r²SCAN gives La$_{2}$YRh$_{9}$ in R-3m, no. 166 a volume of 18 Å³/atom. r2SCAN+rVV10 predicts that Pb$_{6}$MoO$_{6}$(BO$_{3}$)$_{2}$ in Cmcm, no. 63 has a volume of 16 Å³/atom. r2SCAN+rVV10 gives Rb$_{2}$AuI in R-3m, no. 166 a volume of 44 Å³/atom. r²SCAN predicts that MnFe$_{6}$Al$_{3}$ in P2$_{1}$/m, no. 11 has a volume of 13 Å³/atom.